Calculated properties

DFT-PBE predicts that orthorhombic CaCl2 (Pnnm) (+2.4% biaxial strain in the (010) plane, other dimensions held) has a strain energy of 5.547 meV atom⁻¹ and an average in-plane stress (tensile positive) of 1.454 GPa.